Computed values

[LDA] tetragonal Sc2Ba3O7 [I4/mmm, tetragonal], neutral V_Ba defect (12-fold site), 24-site supercell: DOS near EF (about ±0.4 eV) = 1.145 states/eV per atom
[PBEsol] fluorite PuO2, neutral H_i defect, 24-site supercell (remark: doubtful): DOS near EF (about ±0.4 eV) = 1.152 states/eV per atom, spin polarization around the Fermi energy = 100 %
[PBEsol] orthorhombic Mo15Sr [Cmmm, orthorhombic], intermediate pair: DOS near EF (about ±0.4 eV) = 0.673 states/eV per atom
[r²SCAN+SOC] trigonal In2Zr8C3N3 [P-3m1, trigonal], Hf_Zr defect (next to 6 C), 1/24 substitution (remark: doubtful): DOS near EF (about ±0.4 eV) = 0.254 states/eV per atom
[HSE06+D3(BJ)] monoclinic Sn2TaZrS8 [P2/m, monoclinic], In_Sn defect (site 2 of 2), 1/4 substitution (remark: doubtful: the average over energy may be far from the value at the Fermi level itself, and can even change the other way): DOS near EF (about ±0.4 eV) = 0.172 states/eV per atom
[r²SCAN+SOC] W3Mo5 [Im-3m], neutral Mo vacancy (next to 2 Mo and 6 W), 32-atom cell: DOS near EF (about ±0.4 eV) = 0.494 states/eV per atom
[HSE06] monoclinic ordered Sn0.125Si0.875 [P21/m, monoclinic], In_Sn defect, 1/8 substitution: DOS near EF (about ±0.4 eV) = 0.123 states/eV per atom
[r²SCAN-L] tetragonal GaZn4Au [P4/mmm, tetragonal]: DOS near EF (about ±0.4 eV) = 0.244 states/eV per atom